Computed values

With HSE06 ΔSCF on r2SCAN geometries, we obtain for an In atom (with a share of the trapped electrons; neighbours O at 2.09, 2.13 and 2.36 Å; nearest metal In at 2.74 Å; 2.5 Å from the defect) at an O vacancy holding one H (charge -1; as H on metal; the missing O was bonded to 2 In and 2 Zn; nearest metals Zn at 1.9 Å, In at 2.0 Å, In at 2.5 Å, Zn at 2.8 Å and In at 3.5 Å) in a-InGaZnO₄ obtained at a quenching rate of 270 K ps⁻¹ (remark: not checked against measurements; a learned potential made the glass; metals trap two of the electrons, and in HSE06 such forms are almost never as stable as charge +1; includes a lasting rearrangement of the glass; without the cell's charged background, about 0.2 eV higher per unit of positive charge) an In 3d core-level binding energy shift relative to the In average in the defect-free film of -0.06 eV.